Calculated properties

With r2SCAN, we obtain for the (21-31) surface of Ag6MgF12 in R-3 a work function φ of 6.53 eV.